Calculated properties

Compound & Symmetry & System & Theory & Remark & Result \\
\hline
YAl$_{3}$N$_{4}$ & Cm & aluminum-site gold, an ordered alloy, on the 2a site with 4 N neighbours at a mean 1.96 Å, in the growth that favours it most, with chemical potentials relative to the elements of -0.05 eV for Au and -2.23 eV for Al & r²SCAN with HSE06 band edges & the host itself is unstable; the chemical potentials are unsure; not checked against measurements & formation energy with Fermi level at valence band top (charge +2) 3.19 eV; formation energy with Fermi level at valence band top (charge +1) 3.79 eV; formation energy with Fermi level at valence band top (charge 0) 4.41 eV; formation energy with Fermi level at valence band top (charge -1) 5.35 eV; formation energy with Fermi level at valence band top (charge -2) 7.04 eV; formation energy with Fermi level at valence band top (charge -3) 11.44 eV \\
intermediate in the aqueous cleavage of the Si-C bond of Si(OH)3-CF3 (a cluster model of a low-k film, as made or after a plasma) by acid hydrolysis with H3O⁺ & - & 3 further explicit waters, etchant at 1 mol/L, associative path; at this point: adduct & ωB97M-V/SMD//B3LYP-D4 & - & Si-C Wiberg bond order (bond to the leaving group) 0.60; intrinsic atomic orbital charge on the central Si 1.76 e; intrinsic atomic orbital charge on the leaving C 0.55 e \\